First-principles data

## adsorbate-free Co(0001) surface, ordered monolayer of the carboxylic acid C7HF5O2 (R-COOH → RCOO* + ½ H2, R = pentafluorophenyl), Γ = 3.17 molecules nm⁻², 2/cell
rev-vdW-DF2 results
remark: not checked against measurements; uncertain by about 0.2 μB
change in spin moment of the ferromagnetic slab upon adsorption: -0.1 μB per molecule

## adsorbate-free Ni(111) surface, ordered monolayer of the phosphonic acid C18H39O3P (R-PO(OH)2 → RPO3* + H2, R = octadecyl), Γ = 3.21 molecules nm⁻², 1/cell
r²SCAN+rVV10 on rev-vdW-DF2 geometries results
remark: not checked against measurements; uncertain by about 0.2 μB
change in spin moment of the ferromagnetic slab upon adsorption: 0.4 μB per molecule